Simulation summary

| Compound | Space group | System | Functional | Remark | Average hole effective mass (HSE06) [m_e] | experiment |
|---|---|---|---|---|---|---|
| CuRhS$_{4}$Sn | #74 | - | HSE06 with spin-orbit coupling where it matters, averaged at 300 K, over all directions | - | 1.05 | - |
| neodymium orthoferrite (NdFeO$_{3}$) | #62 | carriers: holes | HSE06 with spin-orbit coupling where it matters, averaged at 300 K, over all directions | without spin-orbit coupling | 1.42 | - |
| BaCdFP | #129 | - | HSE06 with spin-orbit coupling where it matters, averaged at 300 K, over all directions | - | 0.76 | - |
| AgAl$_{3}$As$_{2}$Te$_{2}$ | #35 | - | HSE06 with spin-orbit coupling where it matters, averaged at 300 K, over all directions | - | 0.59 | - |
| Ag$_{2}$HgS$_{3}$SnTe | #8 | - | HSE06 with spin-orbit coupling where it matters, averaged at 300 K, over all directions | - | 0.67 | - |
| GeIn$_{2}$Se | #122 | - | HSE06 with spin-orbit coupling where it matters, averaged at 300 K, over all directions | - | 0.73 | - |
| Sc3InS6 | Fdd2 | carriers: holes | HSE06 with spin-orbit coupling where it matters, averaged at 300 K, over all directions | - | 0.86 | - |
| chalcopyrite silver gallium sulfide | - | - | HSE06 with spin-orbit coupling where it matters, averaged at 300 K, over all directions | - | 0.98 | - |
| ordered AgIn$_{0.5}$Ga$_{0.5}$TeSe | #5 | - | HSE06 with spin-orbit coupling where it matters, averaged at 300 K, over all directions | - | 0.60 | - |
| BeCdS$_{2}$ | #33 | - | HSE06 with spin-orbit coupling where it matters, averaged at 300 K, over all directions | - | 1.02 | - |
| Cu$_{2}$SnTe$_{4}$Tl$_{2}$ | #42 | - | HSE06 with spin-orbit coupling where it matters, averaged at 300 K, over all directions | - | 0.51 | - |
| Ga2GeSe | I-42d | - | HSE06 with spin-orbit coupling where it matters, averaged at 300 K, over all directions | - | 0.59 | - |
| AgCdGaTe$_{3}$ | #8 | - | HSE06 with spin-orbit coupling where it matters, averaged at 300 K, over all directions | - | 0.29 | - |
| Ag$_{3}$PSe$_{4}$ | #31 | - | HSE06 with spin-orbit coupling where it matters, averaged at 300 K, over all directions | - | 1.09 | - |
| Ag$_{3}$P$_{7}$Pb | #11 | - | HSE06 with spin-orbit coupling where it matters, averaged at 300 K, over all directions | - | 0.72 | - |
| Cd$_{2}$CuGaTe$_{4}$ | #121 | - | HSE06 with spin-orbit coupling where it matters, averaged at 300 K, over all directions | - | 0.48 | - |
| wurtzite gallium phosphide | - | - | HSE06 with spin-orbit coupling where it matters, averaged at 300 K, over all directions | - | 0.64 | GaP (F-43m): hole mass 0.5 m_e (298 K) |
| AsInTeZn | #160 | - | HSE06 with spin-orbit coupling where it matters, averaged at 300 K, over all directions | - | 0.49 | - |
| Cu₂InBS₄ | I-4 | - | HSE06 with spin-orbit coupling where it matters, averaged at 300 K, over all directions | - | 1.26 | - |
| stannite-type CuInS$_{4}$Zn$_{2}$ | - | - | HSE06 with spin-orbit coupling where it matters, averaged at 300 K, over all directions | - | 0.85 | - |
| ordered Mg$_{0.5}$Hg$_{0.5}$SnP$_{2}$ | #82 | - | HSE06 with spin-orbit coupling where it matters, averaged at 300 K, over all directions | - | 0.62 | - |
| Ag$_{2}$MgSnTe$_{4}$ | #82 | carriers: holes | HSE06 with spin-orbit coupling where it matters, averaged at 300 K, over all directions | - | 0.50 | - |
| copper(I) azide (CuN$_{3}$) | #141 | - | HSE06 with spin-orbit coupling where it matters, averaged at 300 K, over all directions | - | 0.79 | - |
| CuInSTe | #9 | carriers: holes | HSE06 with spin-orbit coupling where it matters, averaged at 300 K, over all directions | - | 0.60 | - |
| Ba2Ge2Te5 | Pna21 | - | HSE06 with spin-orbit coupling where it matters, averaged at 300 K, over all directions | - | 1.37 | - |
| ordered ZnTe$_{0.875}$Se$_{0.125}$ | #216 | - | HSE06 with spin-orbit coupling where it matters, averaged at 300 K, over all directions | - | 0.47 | - |
| BeGa$_{2}$S$_{4}$ | #82 | - | HSE06 with spin-orbit coupling where it matters, averaged at 300 K, over all directions | - | 0.90 | - |
| ordered Mg$_{0.2}$Cd$_{0.8}$Te | #119 | - | HSE06 with spin-orbit coupling where it matters, averaged at 300 K, over all directions | - | 0.61 | - |
| As$_{4}$CdIn$_{4}$Se | #160 | - | HSE06 with spin-orbit coupling where it matters, averaged at 300 K, over all directions | - | 0.30 | - |
| wurtzite-stannite CZTS | - | - | HSE06 with spin-orbit coupling where it matters, averaged at 300 K, over all directions | - | 0.91 | - |
| TlCu15Zn8Ge8S32 | P-4 | carriers: holes | HSE06 with spin-orbit coupling where it matters, averaged at 300 K, over all directions | - | 3.51 | - |
| AuCu$_{3}$In$_{4}$Te$_{8}$ | #1 | - | HSE06 with spin-orbit coupling where it matters, averaged at 300 K, over all directions | - | 0.42 | - |